{"formula": "Ti monomer at a close-packed step on Mo(110)", "xc": "DFT (PBEsol)", "remark": "the same calculation in r2SCAN+rVV10 missed its lab check on barriers", "migration barrier on the upper terrace, by hopping [eV]": 0.325, "diffusion barrier for hopping along the lower step edge [eV]": 0.469, "energy barrier for an adatom at the upper step edge to hop down to the lower terrace [eV]": 1.301, "Ehrlich–Schwöbel barrier via hopping (saddle-point energy at the step minus that on the terrace) [eV]": 1.298, "energy barrier for an adatom at the upper step edge to descend by exchange with a step-edge atom [eV]": 0.776, "ΔEES for the exchange mechanism, ETS(descent) − ETS(terrace) [eV]": 0.772}
{"formula": "self-trapped holes (a peroxide at charge +2) in amorphous In-Ga-Zn oxide (In:Ga:Zn = 1:1:2)", "case": "on atoms within a few Å of an O site at the top of the valence band, originally bonded to Zn at 1.83 Å, Zn at 1.91 Å, Zn at 1.92 Å, Fermi level at the conduction band minimum, against the perfect film", "xc": "HSE06 (relaxed in HSE06)", "remark": "a learned potential made the glass; not checked against measurements, and a related check on crystals missed; one site in one model", "defect formation energy E^f[X^q] for q = +2 [eV]": 3.81, "defect formation energy E^f[X^q] for q = +1 [eV]": 1.86}
{"formula": "hydroxylated α-Al₂O₃(0001) with 15.3 bridging OH/nm², after adsorption of 5.8 HCl/nm²", "case": "reaction HCl(g) → HCl(surface, split or whole), 1.37 nm² cell", "xc": "HSE06//r2SCAN+rVV10", "remark": "not checked against measurements", "mean differential reaction energy over the range from zero to this coverage [eV]": -0.44, "avg. reaction energy, initial coverage 4.4 nm⁻², final coverage as stated [eV]": -0.34}
{"formula": "hydroxylated m-HfO₂(1̄11) with terminal and bridging OH coverages of 2.3 and 2.3 nm⁻²", "case": "Cl atom (bonded to Hf of the surface; accepting an H bond from O) of reacted ZrCl4 (split into Cl3Zr (on Hf and O) and Cl (on Hf)), coverage 0.76 per nm²", "xc": "r2SCAN ΔSCF on r2SCAN+rVV10 geometries", "remark": "not checked against measurements; other products may be lower", "Cl 2p3/2 binding energy minus that of Cl bonded to Zr in gaseous ZrCl₄ [eV]": -3.41, "ΔBE_initial(Cl 2p3/2) vs. Cl bonded to Zr in ZrCl₄(g) [eV]": -2.24, "electronic relaxation part of the chlorine 2p3/2 XPS shift, referenced to Cl attached to Zr in ZrCl₄ vapour [eV]": -1.17}
{"formula": "polar orthorhombic (Pca21) HfO2 with Ba on 3.12% of the cation sites and compensating vacancies on 1.56% of the O sites", "case": "clamped to the polar phase's (001) plane at +2% biaxial strain, in its own lowest orientation, one quasi-random Hf31BaO63 cell", "xc": "r2SCAN+rVV10", "mean atomic charge of Ba from Bader analysis [e]": 1.53, "mean atomic charge of Hf from Bader analysis [e]": 2.73, "mean atomic charge of O from Bader analysis [e]": -1.37}
{"formula": "perovskite SrTiO₃ (1 V_Sr + 2 H_i, 8-f.u. supercell)", "case": "lowest arrangement found, stress-free, space group Pm, pseudocubic axes a ≤ b ≤ c", "xc": "DFT-LDA", "remark": "the same calculation in PBEsol on the r2SCAN+rVV10 structure missed its lab check", "aa component of the electronic dielectric tensor": 6.10, "ε∞ (E ∥ b)": 5.65, "ε∞ along c": 5.84}
{"formula": "single H atom trapped in an O vacancy in amorphous InGaZnO₄, cooled at 270 K/ps", "case": "charge +1, with H bonded to Zn at 1.80 Å, Ga at 1.84 Å, In at 2.13 Å, and 2.54 Å from the nearest O", "xc": "r2SCAN meta-GGA", "remark": "a learned potential made the glass; this method's wavenumbers just missed their lab check", "largest harmonic wavenumber of the hydrogen vibrations [cm^-1]": 1205, "Bader charge of H [e]": -0.49}
{"formula": "AlHCl(ads) → AlCl(ads) + H(ads) on NiAl(110) with mixed Al/Ni termination", "xc": "harmonic transition-state theory on RPBE//rev-vdW-DF2", "log10(kf/s⁻¹) at 200 °C": 12.6, "log10(kf/s⁻¹) at 300 °C": 12.7, "log10(kf/s⁻¹) at 400 °C": 12.8, "log10 of the reverse rate constant in s⁻¹ at 300 °C, per site at unit coverages": 11.3}
{"formula": "Si(100)-(2×1), with one H on each dimer atom", "case": "O atom (in ClMoO2; bonded to Mo; one of 2 alike) of the adsorbed product of the step Si-H* + MoO2Cl2 → Si-MoO2Cl* + HCl, coverage 0.85 per nm²", "xc": "PBEsol ΔSCF on r2SCAN+rVV10 geometries", "remark": "its lab check passed, but had no case like this; the product may have lower forms; less sure, as electrons probably drifted into a level that the hole pulls down", "O 1s core-electron binding energy (CEBE) from the adsorbate-free substrate's vacuum level on a scale anchored to one measured line [eV]": 535.25}
{"formula": "the aqueous reaction CH3COOH + Si(OH)3(OSiH3) → Si(OH)3(OC(O)(CH3)) + SiH3(OH)", "case": "undissociated molecules at 1 mol/L in pure water, no explicit solvent", "xc": "ωB97M-V/SMD//B3LYP-D4", "remark": "checked against only a few measurements", "ΔG_rxn at 25 °C [kJ mol⁻¹]": 28.0, "electronic reaction energy ΔE [kJ mol⁻¹]": 27.3}
{"formula": "bare rutile TiO2(110)", "case": "Cl atom (bonded to Ti of the surface) of the adsorbed product of the step MoO2Cl2 → MoO2Cl* + Cl*, coverage 0.87 per nm²", "xc": "HSE06 ΔSCF on r2SCAN+rVV10 geometries", "remark": "its lab check passed, but had no case like this; the product may have lower forms", "Cl 2p3/2 core-electron binding energy (CEBE) from the adsorbate-free substrate's vacuum level on a scale anchored to one measured line [eV]": 204.03}
{"formula": "gaseous Pt(O2CH)2", "case": "name: bis(formato)platinum", "xc": "r2SCAN-D4//ωB97X-D3(BJ)", "remark": "not checked against measurements", "IE_v [eV]": 9.18, "adiabatic ionization potential [eV]": 9.05, "vertical electron affinity [eV]": 0.26, "EA (adiabatic, to the rearranged anion) [eV]": 1.76, "anion vertical detachment energy (after anion rearrangement) [eV]": 3.51}
{"formula": "a-SiOCN containing 11 at.% H (Si₄₀O₄₀N₁₈C₁₀H₁₄ cell)", "case": "reaction Si-N + H2 → Si-H + H-N of one molecule with one Si-N bond, at one 1.75 Å bond picked for a low product, with the attacked Si bonded to 2 O and 2 N, and the leaving N to 3 Si at angles of 125° and 126° to the bond", "xc": "rev-vdW-DF2 on r2SCAN+rVV10 geometries", "remark": "barely checked against measurements; the glass is a bond-switching model; probably about 0.2 eV too low, to judge by coupled cluster on molecules", "relative TS energy ΔETS (w.r.t. the gas-phase reactant and guest-free glass) [eV]": 2.28, "ETS − E(lowest state of the molecule beside the bond) [eV]": 2.44}
{"formula": "bare Ru(0001)", "case": "reaction [C4H10O3P]H* + Ru(EtCp)2 → [C4H10O3P]Ru(EtCp)* + EtCpH (Ru(EtCp)2 = bis(ethylcyclopentadienyl)ruthenium) at a full inhibitor layer of butylphosphonic acid (bound by BuPO3H2 → PC4H10O3* + ½ H2; 5.7 per nm²), less one molecule per cell,, 1.57 nm² cell", "xc": "optB88-vdW//r2SCAN+rVV10", "remark": "not checked against measurements; from a constrained structure, not a true saddle; the reference layer relaxed to a lower form", "transition-state level, with the zero of energy at the separated reactants [eV]": 3.18, "Ea from the adsorbed state [eV]": 4.13}
{"formula": "gas-phase reaction ZnFCl → ZnCl + F", "xc": "a collision-limit estimate on CCSD(T)//PBE0-D3(BJ)", "remark": "not checked against measurements", "upper bound on log10(k∞/s⁻¹) at 200 °C": -39.4, "upper bound on log10(k∞/s⁻¹) at 300 °C": -29.6, "upper bound on log10(k∞/s⁻¹) at 400 °C": -22.7}
{"formula": "In-substituted Al₃Ti(110) (Al-terminated, one Al → In, site depth 5.4 Å)", "xc": "RPBE on rescaled rev-vdW-DF2 geometries", "remark": "the same calculation in rev-vdW-DF2 missed its lab check on pure metals", "ΔE_sub (In from InH₃(g) − 3/2 H₂(g), Al to Al(s)) [eV]": -0.86}
{"formula": "model SiOCH surface (methylated a-SiO₂, 2.8 Si-CH₃ and 1.4 OH per nm²) bearing O-MoF₅* formed from O-H* and MoF₆ with release of HF", "case": "reaction MoF5* + H2 → MoHF4* + HF, 1.45 nm² cell", "xc": "r2SCAN+rVV10", "remark": "not checked against measurements; one patch of a glass that a learned potential made; the slab may have a lower form", "Ea from the adsorbed state [eV]": 1.56, "transition-state level, with the zero of energy at the separated reactants [eV]": 1.48, "ΔE_rxn (separated reactants → adsorbed products) [eV]": 0.78, "overall energy change of reaction from isolated reactants to isolated products [eV]": 1.38, "product desorption energy [eV]": 0.60}
{"formula": "step in which adsorbed TiBr₄ and adsorbed SiCl₃ react to give adsorbed TiBr₃ and adsorbed SiBrCl₃ on Si-terminated C54-TiSi₂(111)", "xc": "optB88-vdW//rev-vdW-DF2", "remark": "the same calculation in rev-vdW-DF2 missed its lab check; close to its periodic image, so may depend on the cell's size; further bonds break past the saddle", "E_act vs. separately adsorbed reactants [eV]": 1.53}
{"formula": "Al₀.₆₇Sc₀.₃₃N in the sodium chloride structure with Mg occupying 6.25% of the cation positions and 2.08% of the N positions left vacant to balance the charge", "case": "stress-free, one quasi-random Al29Sc16Mg3N47 cell", "xc": "r2SCAN+rVV10", "remark": "not checked against measurements", "unit-cell parameter a [Å]": 4.234}
{"formula": "amorphous InGaZnO_x (In/Ga/Zn molar ratio 2/2/1)", "case": "O atom (neighbours Ga at 1.82 Å (which has 4 O), Zn at 2.04 Å (5 O), In at 2.20 Å (6 O)), defect-free, quenched sample 1, 1 eV broadening, energy scale calibrated to ZnO's measured peak", "xc": "r2SCAN with half a core hole", "remark": "not checked against measurements; a learned potential made the glass", "absolute height of the 1st of 3 peaks in the oxygen K-edge absorption spectrum [Mb]": 1.13, "σ_abs at O K-edge peak 2 of 3 [Mb]": 1.04, "absolute height of the 3rd of 3 oxygen K-edge absorption peaks [Mb]": 1.03}
{"formula": "isolated neutral Se–Os atom pair", "case": "lowest electronic state found", "xc": "scalar-relativistic r2SCAN", "energy separation of the two lowest-lying electronic configurations found at an internuclear distance of 1.1 Å [eV]": 0.27, "energy separation of the two lowest-lying electronic configurations found at an internuclear distance of 1.5 Å [eV]": 0.77, "energy separation of the two lowest-lying electronic configurations found at an internuclear distance of 1.6 Å [eV]": 0.36, "energy separation of the two lowest-lying electronic configurations found at an internuclear distance of 1.8 Å [eV]": 0.04, "energy separation of the two lowest-lying electronic configurations found at an internuclear distance of 2 Å [eV]": 0.11}
{"formula": "monoclinic (P21/c) HfO2 with Al on 12.5% of the cation sites and compensating vacancies on 3.12% of the O sites, with the dopants clustered on neighbouring sites", "case": "stress-free, Hf28Al4O62 cell", "xc": "DFT (PBEsol)", "mean strain-clamped static permittivity, electronic plus ionic": 17.4, "smallest eigenvalue of the static εr tensor at zero strain change": 15.2, "middle eigenvalue of the static dielectric tensor at fixed strain": 17.2, "ε_max^S (static, largest principal value)": 19.9}
{"formula": "Fe", "sg": "Im3̄m", "case": "Nᵢ defect, ferromagnetic, under 1 bar of N2, if no compound forms", "xc": "PBEsol on rescaled RPBE geometries", "remark": "the same calculation in RPBE missed its lab check on heats of solution", "log₁₀ ceq (dissolved N atoms per host atom, T = 100 °C)": -3.7, "log₁₀ ceq (dissolved N atoms per host atom, T = 400 °C)": -3.8, "log₁₀ ceq (dissolved N atoms per host atom, T = 800 °C)": -3.7}
{"formula": "ion-pair dissociation of gaseous ReF into Re⁺ and F⁻ by electron impact", "xc": "B2GP-PLYP-D3(BJ)//ωB97X-D3(BJ)", "remark": "not checked against measurements; includes a large, rough spin-orbit shift; a ground state's spin is unsure", "thermochemical onset at 0 K [eV]": 8.90}
{"formula": "free-standing (001) slab of monoclinic (P21/c) ZrO₂ with 6 cation layers", "case": "with 1 NH3 taken up on each face per 27 Å² cell", "xc": "one-shot HSE06 on r2SCAN+rVV10 orbitals and geometries", "remark": "not checked against measurements; sensitive to the arrangement of H; the k-mesh can miss a band edge", "electron affinity E_vac − EC (bulk EC, avg. of both faces) [eV]": 1.92}
{"formula": "SiH₂I₂ on Ge(100)-(2×1) with each dimer atom capped by a single Cl", "case": "coverage 0.78 per nm², intact", "xc": "RPBE-D3//r2SCAN+rVV10", "remark": "not checked against measurements; at best metastable, as a reacted form is lower in r2SCAN+rVV10", "energy of adsorption, negative when adsorption is favorable [eV]": -0.30}
{"formula": "gas-phase reaction SiMe2Cl2 + HF → SiMeFCl2 + CH4", "xc": "ωB97M(2)//PBE0-D3(BJ)", "ΔH(298 K) of reaction [kJ mol⁻¹]": -134.1}
{"formula": "the reaction AlHCl2* → AlHCl* + Cl* on Al/Sc-terminated Al3Sc(111)", "xc": "harmonic transition-state theory on r2SCAN+rVV10//rev-vdW-DF2", "remark": "the same calculation in rev-vdW-DF2 missed its lab check on barriers", "log10(kf/s⁻¹) at 200 °C": 12.0, "log10(kf/s⁻¹) at 300 °C": 12.1, "log10(kf/s⁻¹) at 400 °C": 12.1, "log10 of the reverse rate constant in s⁻¹ at 300 °C, per site at unit coverages": 9.0, "log₁₀ of the surface reaction probability per collision from the gas phase at 300 °C": 0.0}
{"formula": "surface step SiHOC(CH₃)(CHC(CH₃)(O))* → SiOC(CH₃)(CHC(CH₃)(O))* + H* on the Cu(111) surface", "xc": "rev-vdW-DF2", "remark": "this method missed its lab check", "activation energy (Ea) relative to the adsorbed reactant state [eV]": 0.59}
{"formula": "wurtzite GaN with Sc on 8.33% of the cation sites", "case": "stress-free, one quasi-random Ga44Sc4N48 cell, uniform polarization reversal through the layered hexagonal structure", "xc": "r2SCAN meta-GGA", "Psp (half the switching charge along c) [μC/cm²]": 129.8}
{"formula": "the reaction NH2* → NH* + H* on N/Ti-terminated TiN(100)", "xc": "harmonic transition-state theory on rev-vdW-DF2", "remark": "this method missed its lab check on barriers", "log10(kf/s⁻¹) at 200 °C": -3.4, "log10(kf/s⁻¹) at 300 °C": -0.6, "log10(kf/s⁻¹) at 400 °C": 1.3, "log10 of the reverse rate constant in s⁻¹ at 300 °C, per site at unit coverages": 8.9}
{"formula": "fcc Ir(100) with 0.5 ML of Ir adatoms on random lattice sites", "case": "mean of 2 samples, 118 Å² surface cell", "xc": "r2SCAN + Boltzmann transport", "remark": "this method missed its lab check", "complement of the specularity parameter, 1 - p (0 for specular scattering)": 0.858, "surface-scattering contribution to the resistivity–thickness product per surface, thick-film limit [μΩ cm nm]": 6.36}